First-principles data

- intermetallic HfPtPdAg (I-4m2): PET-OMAD-S (machine-learned potential) (remark: without LO-TO splitting) highest Γ-point phonon frequency 176 cm⁻¹
- Mg3PbSe4 (I-42m): PET-OMAD-S (machine-learned potential) formation energy per atom -1.0 eV/atom
- calcium dioxide (Pna2_1), (001) plane strained biaxially by -1%: DFT (PBEsol) (remark: without LO-TO splitting) highest Γ-point phonon frequency 885 cm⁻¹
- AuLiCuPSe4 (I-4): MACE-MPA-0 (machine-learned potential) formation energy per atom -0.3 eV/atom
- Y4ZrCu (P4/mmm): r2SCAN+SOC computed E_g 0.0 eV
- BaSrZr2O6 (Imm2): HISS (remark: doubtful) hole effective mass m_h* harmonically averaged over directions 2.051 mₑ
- Cd2Hg2SeTe3 (R3m): B3PW91 computed min. direct gap 0.555 eV
- platinum niobium selenide PtNbSe4 (P2/m): DFT-LDA (remark: doubtful: it includes the strain energy of another functional's geometry) formation energy per atom -0.5 eV/atom
- HfAuGa (F-43m): DFT (PBEsol) m_e* 0.36 mₑ
- calcium tin selenide CaSn2Se3 (Immm): SG4 (remark: doubtful: it includes the strain energy of another functional's geometry) formation energy per atom -0.9 eV/atom
- SrAg2GeS3Se (P1): HISS computed E_g 1.7 eV
- Ga4P3As (P-43m): MACE-MPA-0 (machine-learned potential) volume per atom 22 A^3/atom
- CuAuIn4 (P4/mmm): DFT-LDA mean density of states in a window of roughly ±0.2 eV centred on E_F 0.347 states/eV per atom
- YAgSSe (Cmm2): r2SCAN+D3(BJ)-ATM hole effective mass m_h* harmonically averaged over directions 0.589 mₑ
- intermetallic Zr2CuZn6 (P6/mmm): rev-vdW-DF2 (remark: doubtful: it includes the strain energy of another functional's geometry) formation energy per atom -0.2 eV/atom
- chalcopyrite BeSnP2: PET-OMAD-S (machine-learned potential) c44 56.32 GPa, Hill-averaged Poisson ratio 0.257, longitudinal wave velocity of the polycrystalline aggregate 5.779 km/s, transverse elastic wave velocity in the polycrystal 3.306 km/s, Debye temperature from elastic wave velocities 406.1 K
- CsMg2Cd2Bi3 (P4mm): AK13 computed E_g 0.3 eV
- SrAsH (P21/m): DD-RSH-CAM computed min. direct gap 1.640 eV
- intermetallic Ta3Ti2 (I4/mmm): r2SCAN meta-GGA calculated density 12.05 g/cm^3, mean nearest-neighbor separation 2.825 Å, a-axis lattice constant 3.322 Å, lattice parameter c 15.94 Å, average Ti-site bond length (8 nearest neighbors) 2.846 Å
- Fr2Cs6Te3Se (Fmm2): DFT (PBEsol) shear modulus (VRH average) 4.46 GPa, VRH Young's modulus 11.89 GPa, Hill-averaged Poisson ratio 0.332, longitudinal wave velocity of the polycrystalline aggregate 2.030 km/s, transverse elastic wave velocity in the polycrystal 1.019 km/s
- intermetallic Ir2NiAg2 (R-3m): DFT-LDA net magnetization 0.0 μ_B/atom
- FeCoNiZnN (Pmmm): HSE06 hybrid DFT computed E_g 0.0 eV
- selenious anhydride (P2_12_12_1): DFT (PBEsol) lowest zone-center optical phonon frequency (negative if imaginary) 52.27 cm⁻¹, mean electronic dielectric constant ε_∞ 4.347, polarization-averaged long-wavelength refractive index 2.085; vs observed: SeO2 (P42/mbc): refractive index 1.76 (at 589 nm)
- intermetallic TiAgZnAl (Pmmm): BLYP mean density of states in a window of roughly ±0.2 eV centred on E_F 0.756 states/eV per atom, mean Fermi speed 3.533 10⁵ m/s
- potassium magnesium bismuth oxide K3Mg2BiO6 (C2/m): DFT (PBEsol) shear modulus (VRH average) 53.00 GPa, VRH Young's modulus 132.1 GPa, Hill-averaged Poisson ratio 0.246, longitudinal wave velocity of the polycrystalline aggregate 5.728 km/s, transverse elastic wave velocity in the polycrystal 3.324 km/s
- YScIn6 (P4/mmm): HSE06 hybrid DFT volume per atom 24 A^3/atom
- Sc3SiN (P4/mbm): DFT (PBEsol) c33 217.3 GPa, c44 76.61 GPa, Hill-averaged Poisson ratio 0.244, longitudinal wave velocity of the polycrystalline aggregate 7.886 km/s, transverse elastic wave velocity in the polycrystal 4.589 km/s, Debye temperature from elastic wave velocities 603.1 K
- cotunnite (PbCl2) (Pnma): PET-OMAD-S (machine-learned potential) (remark: without LO-TO splitting) highest Γ-point phonon frequency 215 cm⁻¹
- Ta2RuN (P-6m2): HSEsol computed E_g 0.0 eV
- Ag2Au2SnPbO4 (C2): PBEsol+D3(BJ)+U volume per atom 16 A^3/atom
- zinc-blende SiGe (F-43m), (111) plane strained biaxially by +2.4%: r2SCAN meta-GGA volume per atom 22 A^3/atom
- Cu3ZnGa2 (P4/mmm), on the lattice of Ir3ZnGa2: v2-sregTM mean density of states in a window of roughly ±0.2 eV centred on E_F 0.248 states/eV per atom